Calculated properties

TlErIn2Br6 (R3) by r2SCAN+rVV10 -> V/N 34.7 Å3/atom